Calculated properties

crystal; space group; case; theory; average Poisson strain [%]
tetragonal ZrNbCN; #99; uniaxial strain ∥ [001]: -1.5%; GGA-PBE; 0.223